formula; symmetry; method; calculated bandgap [eV]
CdCuNaS2; #156; r²SCAN; 0.44
YCaNaSe3; #44; HSE06; 2.52